TiFeBC [P4/nmm] / PBEsol+DMFT (remark: not the ground state) / largest lasting magnetic moment of any d shell in the paramagnetic regime: 0.757 μ_B / largest instantaneous d-shell magnetic moment: 1.857 μ_B / quasiparticle mass enhancement 1/Z: 1.872
Ag2MnGaSe4 [Fmm2] / PBEsol+DMFT / largest lasting magnetic moment of any d shell in the paramagnetic regime: 4.218 μ_B / largest instantaneous d-shell magnetic moment: 4.301 μ_B
LaNiO6I [P312] / PBEsol+DMFT / largest lasting magnetic moment of any d shell in the paramagnetic regime: 1.870 μ_B / largest instantaneous d-shell magnetic moment: 1.908 μ_B
MgV2S4 [Fd-3m] / PBEsol+DMFT / largest lasting magnetic moment of any d shell in the paramagnetic regime: 2.025 μ_B / largest instantaneous d-shell magnetic moment: 2.348 μ_B
Y3PdLi2 [P4/mmm] / PBEsol+DMFT / largest lasting magnetic moment of any d shell in the paramagnetic regime: 0.006 μ_B / largest instantaneous d-shell magnetic moment: 0.757 μ_B / quasiparticle mass enhancement 1/Z: 1.002
ordered CrSCl0.5I0.5 [Pmm2] / PBEsol+DMFT / largest lasting magnetic moment of any d shell in the paramagnetic regime: 3.149 μ_B / largest instantaneous d-shell magnetic moment: 3.360 μ_B
Cu3BiO4 [P6_3/mmc] / PBEsol+DMFT / largest lasting magnetic moment of any d shell in the paramagnetic regime: 0.037 μ_B / largest instantaneous d-shell magnetic moment: 0.311 μ_B / quasiparticle mass enhancement 1/Z: 1.018
MnCuZn6 [P4/mmm], biaxially strained by +3% in the (001) plane / PBEsol+DMFT / largest lasting magnetic moment of any d shell in the paramagnetic regime: 2.646 μ_B / largest instantaneous d-shell magnetic moment: 2.942 μ_B
HfMoZr4N6 [Pm] / PBEsol+DMFT / largest lasting magnetic moment of any d shell in the paramagnetic regime: 0.153 μ_B / largest instantaneous d-shell magnetic moment: 1.630 μ_B / quasiparticle mass enhancement 1/Z: 1.066
Cu3Ni2AgIn2 [R3m] / PBEsol+DMFT / largest lasting magnetic moment of any d shell in the paramagnetic regime: 0.139 μ_B / largest instantaneous d-shell magnetic moment: 0.976 μ_B / quasiparticle mass enhancement 1/Z: 1.439
Heusler Co2MnGa [Fm-3m], -2.4% uniaxial strain along [110], other dimensions held / PBEsol+DMFT / largest lasting magnetic moment of any d shell in the paramagnetic regime: 3.164 μ_B / largest instantaneous d-shell magnetic moment: 3.400 μ_B
V3PtB4 [Pmmm], biaxially strained by +1.5% in the (001) plane / PBEsol+DMFT / largest lasting magnetic moment of any d shell in the paramagnetic regime: 0.329 μ_B / largest instantaneous d-shell magnetic moment: 1.835 μ_B / quasiparticle mass enhancement 1/Z: 1.274
NiZrGeAs [P4/nmm], sheared by +2.25% between the [110] and [001] axes / PBEsol+DMFT / largest lasting magnetic moment of any d shell in the paramagnetic regime: 0.133 μ_B / largest instantaneous d-shell magnetic moment: 0.979 μ_B / quasiparticle mass enhancement 1/Z: 1.242
Ni3AuAl2 [P6/mmm] / PBEsol+DMFT / largest lasting magnetic moment of any d shell in the paramagnetic regime: 0.093 μ_B / largest instantaneous d-shell magnetic moment: 0.982 μ_B / quasiparticle mass enhancement 1/Z: 1.288
Ti2Co3Cu [R-3m] / PBEsol+DMFT / largest lasting magnetic moment of any d shell in the paramagnetic regime: 0.454 μ_B / largest instantaneous d-shell magnetic moment: 1.654 μ_B / quasiparticle mass enhancement 1/Z: 1.605
LuNi2TaO6 [R3] / PBEsol+DMFT / largest lasting magnetic moment of any d shell in the paramagnetic regime: 1.873 μ_B / largest instantaneous d-shell magnetic moment: 1.914 μ_B
NbTiMoS6 [P3m1] / PBEsol+DMFT / largest lasting magnetic moment of any d shell in the paramagnetic regime: 0.220 μ_B / largest instantaneous d-shell magnetic moment: 1.744 μ_B / quasiparticle mass enhancement 1/Z: 1.137
CoPtNi2 [P4/mmm] / PBEsol+DMFT / largest lasting magnetic moment of any d shell in the paramagnetic regime: 1.369 μ_B / largest instantaneous d-shell magnetic moment: 1.804 μ_B / quasiparticle mass enhancement 1/Z: 2.645
Cs2MoBr5I [I4mm], biaxially strained by -1.5% in the (001) plane / PBEsol+DMFT / largest lasting magnetic moment of any d shell in the paramagnetic regime: 1.900 μ_B / largest instantaneous d-shell magnetic moment: 2.350 μ_B / quasiparticle mass enhancement 1/Z: 3.224
FePt2Ni [P4/mmm], biaxially strained by +0.75% in the (001) plane / PBEsol+DMFT / largest lasting magnetic moment of any d shell in the paramagnetic regime: 2.829 μ_B / largest instantaneous d-shell magnetic moment: 2.990 μ_B
MnTe2 [Cmce] / PBEsol+DMFT / largest lasting magnetic moment of any d shell in the paramagnetic regime: 3.297 μ_B / largest instantaneous d-shell magnetic moment: 3.496 μ_B
C4H12CuN2O4 [P2_1/c], at a pressure of 2 GPa / PBEsol+DMFT / largest lasting magnetic moment of any d shell in the paramagnetic regime: 0.800 μ_B / largest instantaneous d-shell magnetic moment: 0.908 μ_B
TaRhCoCu [F-43m] / PBEsol+DMFT / largest lasting magnetic moment of any d shell in the paramagnetic regime: 0.097 μ_B / largest instantaneous d-shell magnetic moment: 1.444 μ_B / quasiparticle mass enhancement 1/Z: 1.217
Ag2Cr2SnS6 [C2] / PBEsol+DMFT / largest lasting magnetic moment of any d shell in the paramagnetic regime: 3.112 μ_B / largest instantaneous d-shell magnetic moment: 3.324 μ_B
MnIr4Al5 [P4/mmm], using the MnCo4Al5 cell parameters / PBEsol+DMFT / largest lasting magnetic moment of any d shell in the paramagnetic regime: 0.911 μ_B / largest instantaneous d-shell magnetic moment: 1.962 μ_B / quasiparticle mass enhancement 1/Z: 1.866
PdIn2F5 [P4/mmm] / PBEsol+DMFT / largest lasting magnetic moment of any d shell in the paramagnetic regime: 1.661 μ_B / largest instantaneous d-shell magnetic moment: 1.741 μ_B
VCo5Ga6 [Immm] / PBEsol+DMFT / largest lasting magnetic moment of any d shell in the paramagnetic regime: 1.786 μ_B / largest instantaneous d-shell magnetic moment: 2.463 μ_B
TaNb2C [Cmmm] / PBEsol+DMFT / largest lasting magnetic moment of any d shell in the paramagnetic regime: 0.000 μ_B / largest instantaneous d-shell magnetic moment: 1.687 μ_B / quasiparticle mass enhancement 1/Z: 1.051
VNi3Si2 [P-6m2] / PBEsol+DMFT / largest lasting magnetic moment of any d shell in the paramagnetic regime: 0.542 μ_B / largest instantaneous d-shell magnetic moment: 1.907 μ_B / quasiparticle mass enhancement 1/Z: 1.421
Ti3B2O [C2/m] / PBEsol+DMFT / largest lasting magnetic moment of any d shell in the paramagnetic regime: 0.000 μ_B / largest instantaneous d-shell magnetic moment: 1.499 μ_B / quasiparticle mass enhancement 1/Z: 1.089
Y5NiS4 [I4/m] / PBEsol+DMFT / largest lasting magnetic moment of any d shell in the paramagnetic regime: 0.037 μ_B / largest instantaneous d-shell magnetic moment: 0.991 μ_B / quasiparticle mass enhancement 1/Z: 1.022
iron distannide [I4/mcm], (001) plane strained biaxially by -2.4%, remaining dimensions unchanged / PBEsol+DMFT / largest lasting magnetic moment of any d shell in the paramagnetic regime: 0.986 μ_B / largest instantaneous d-shell magnetic moment: 1.903 μ_B / quasiparticle mass enhancement 1/Z: 2.603